Simulation summary

Task: estimate the r2SCAN+rVV10 result for a top Al atom (originally bonded to 5 F) carrying 2 Br (the surface has 2 F fewer) on α-AlF3(01-12) at its fivefold site (1.92 nm² cell) (remark: a state may be metastable).
Answer: Bader charge of the Al atom 2.60 e, total Bader charge of the ligands -1.50 e, outward displacement of the Al atom 0.18 Å, length of the Al atom's shortest bond to the surface 1.75 Å and number of the Al atom's remaining bonds to the surface 4